{"formula": "TaRh3", "sg": "P63/mmc", "case": "(0001) surface, 19.9 Å film", "xc": "BEEF-vdW", "near-Fermi-level density of states (DOS, window half-width ≈ 0.2 eV) [states/eV per atom]": 0.770}
{"formula": "tin sesquioxide (Sn2O3)", "case": "Bi_Sn (6-fold site) in a sheet, 1 of 12 replaced", "xc": "WC", "calculated largest energy gap near the Fermi level [eV]": 2.152, "calculated gap between the highest occupied and lowest unoccupied levels [eV]": 0.089}